Calculations on a neutral potassium antisite on the magnesium site (KMg) in MgK6O4 (P6_3mc, #186) (44 atoms per supercell) with r2SCAN yield a cell spin magnetic moment of 1.001 μ_B and a maximum spin magnetic moment on a single atom of 0.206 μ_B.
With SevenNet-0+D3(BJ) (machine-learned potential), we obtain for a neutral vacancy on the arsenic sublattice (VAs) (next to 2 Al and 2 In) in AlGaInAs3 (Imm2, #44) (vs. pure elements, 30 atoms/cell) an energy of formation of 2.19 eV.